Simulation summary

| formula | space group | system | theory | result |
|---|---|---|---|---|
| GaInN6ScY3 | Cm, No. 8 | - | MACE-MPA-0 (machine-learned potential) | ΔE_f -1.10 eV atom⁻¹ |
| CSi6Sn | P-42m, No. 111 | In atom occupying a Si lattice site (next to 4 Si), with 16.7% indium | LDA | calculated highest occupied to lowest unoccupied eigenvalue gap 0.000 eV |